{"compound": "ordered Hf0.25Ti0.75Se2", "space_group": "P-3m1", "method": "DFT (LDA)", "remark": "doubtful: it includes the strain energy of another functional's geometry", "HfSe2–TiSe2 mixing energy (P-3m1 endmembers as reference) [meV/atom]": 14.05}